r2SCAN run on Mn3Cu2 in I4/mmm, No. 139, (107) facet finished: surface energy σ = 1.88 J m-2